formula	space group	theory	result
Mg2NbN3	P-1	r2SCAN meta-GGA	cell volume per atom 10 Å³ per atom
SnTaS2	P63/mmc	vdW-DF-cx	formation energy from the elements -0.9 eV/atom
La2Al	I4/mcm	r2SCAN meta-GGA	formation energy from the elements -0.3 eV/atom
Ag6ClF2	P-3m1	r²SCAN+rVV10	calculated VBM–CBM gap 0.0 eV